Compound & Space group & Case & Theory & Remark & Result \\
\hline
Ti1 W2 & I4/mmm & (001) face, 9.5 Å film & HSE06 hybrid DFT & - & computed E_g 0.00 eV \\
fergusonite YNbO₄ & C2/c & Sr(Y), 1 in 8 & DFT (PBEsol) & - & substitutional energy 4.39 eV \\
Nb4AuSiC2 & P-6m2 & neutral Si-on-C antisite, 32-atom cell & r2SCAN+SOC & - & density of states within about 0.4 eV of the Fermi energy 0.489 states/eV per atom \\
Ni2 Sn1 Zr2 & P4₂/mnm & V(Sn)⁰, 40-atom cell, from the pure elements & r2SCAN meta-GGA & - & E_form 3.43 eV \\
Cu2 Ni3 & R-3m & (10-11) face, 4.3 Å film & DFT (PBEsol) & - & mean NN distance 2.376 Å; vertical distance between the film's topmost and bottommost nuclei 3.412 Å; minimum interatomic distance 2.352 Å \\
Y2Ir4NiGa3 & C222 & Al substituting for Ga (4-fold site), 1 in 9 & DFT (PBEsol) & - & substitutional energy -0.44 eV \\
N7 Nb1 Ti3 Zr3 & Cm & C(N) (site 1 of 7), 1 in 21 & DFT (PBEsol) & - & substitutional energy 1.74 eV \\
rutile RuO₂ & - & H(O), 1 in 16 & HSEsol & - & density of states within about 0.4 eV of the Fermi energy 0.251 states/eV per atom \\
ordered In₀.₂Al₀.₈P₀.₂Sb₀.₈ & I-4 & (100) face, 19.2 Å film & HSE12 & - & computed E_g 1.33 eV \\
Ag1 Cs1 K1 Sb1 & Ama2 & (110) face, 5.1 Å film & HISS & - & electron affinity χ 1.73 eV \\
Ba1 F6 V2 & P-31m & (11-20) face, 5.5 Å film & r2SCAN meta-GGA & not the ground state & largest single-site spin moment (m_max) 2.287 μB \\
Ir2 La3 Pt1 Sn3 & P31m & Bi(Sn), 1 in 9 & optPBE-vdW & - & density of states within about 0.4 eV of the Fermi energy 0.466 states/eV per atom \\
In1 Ir2 Mg1 & Fm-3m & Ca(Mg), 1 in 8 & optB86b-vdW & doubtful: it includes the strain energy of another functional's geometry & substitutional energy 0.54 eV \\
As1 P2 S6 & P-31m & - & PBEsol+D3(BJ) & - & density of states within about 0.4 eV of the Fermi energy 0.321 states/eV per atom; ΔE_mix vs. P-3m1 AsS₂ and P-3m1 PS₂ -6.727 meV per atom \\
Co2 Si1 Zn1 & Fm-3m & (110) face, 3.9 Å film & PBEsol+DMFT & - & largest long-lived d-shell local moment in the paramagnetic state 0.477 μB; maximum equal-time d-shell moment 1.405 μB; mass enhancement m*/m 1.982 \\
ordered WSnS₃.₅Se₀.₅ & Cm & - & HISS & - & density of states within about 0.4 eV of the Fermi energy 0.199 states/eV per atom \\
ordered Hf₂Al₀.₇₅Ga₀.₂₅N & R-3m & - & DFT (PBEsol) & - & heat of formation -1.17 eV atom⁻¹ \\
Ba2 Cu1 Sr2 & P4/mmm & Au(Cu), 12.5% Au & r2SCAN meta-GGA & - & density of states within about 0.4 eV of the Fermi energy 1.032 states/eV per atom \\
Ge1 Hf1 V1 & P4/nmm & (001) face, 21.6 Å film & DFT-LDA & - & density of states within about 0.2 eV of the Fermi energy 0.785 states/eV per atom \\
ordered In₀.₄Ga₀.₆P₀.₄Sb₀.₆ & Cm & (010) face, 4.2 Å film & HSE06 hybrid DFT & - & γ_surf 0.40 J/m^2 \\
Mg5 Sc3 & Cmmm & V(Sc)⁰ (8-fold site), 32-atom cell, Mg-rich & DFT (PBEsol) & - & E_form 0.98 eV \\
Fe1 S1 Se1 & P2₁3 & (001) face, 11.0 Å film & HSE06 hybrid DFT & - & mean NN distance 2.247 Å; vertical distance between the film's topmost and bottommost nuclei 9.836 Å; minimum interatomic distance 2.215 Å \\
ordered In₀.₅Al₀.₅S & C2/m & - & HSE06 hybrid DFT & doubtful: it includes the strain energy of another functional's geometry & heat of formation -0.91 eV atom⁻¹ \\
Al1 Ge1 Pt4 Sc2 & Amm2 & (010) face, 7.0 Å film & r2SCAN meta-GGA & - & WF 3.92 eV \\
Co1 Cu1 S4 Sn1 & Imma & Al(Co), 1 in 4 & r2SCAN meta-GGA & - & substitutional energy -1.98 eV \\
Fe1 Si1 Ta1 & Pnma & (100) face, 6.1 Å film & r2SCAN+rVV10 & - & magnetic moment per atom 0.78 μB/atom \\
Mg2Mo3O8 & P63mc & Sr substituting for Mo, 1 in 6 & SCAN & doubtful: it includes the strain energy of another functional's geometry & substitutional energy 1.18 eV \\
NbPdSi & Pnma & (010) surface, 9.4 Å film & DFT (PBEsol) & - & γ_surf 2.60 J/m^2 \\
As1 N2 P1 V4 & P-6m2 & (11-20) face, 6.0 Å film & HSEsol & doubtful: it includes the strain energy of another functional's geometry & γ_surf 1.88 J/m^2 \\
Sc4Rh3Cu & P4/mmm & - & SevenNet-l3i5 (machine-learned potential) & without LO-TO splitting & highest phonon wavenumber at q = 0 (without LO–TO splitting) 298 cm-1 \\
orthorhombic Cu₃Ge & - & (100) face, 10.4 Å film & WC & doubtful: it includes the strain energy of another functional's geometry & γ_surf 1.17 J/m^2 \\
Po2Bi2Se & R-3m & neutral Se-on-Bi antisite, 35-atom cell & mTASK & - & computed largest eigenvalue gap in the neighborhood of the Fermi level 0.481 eV; computed E_LUMO − E_HOMO 0.000 eV \\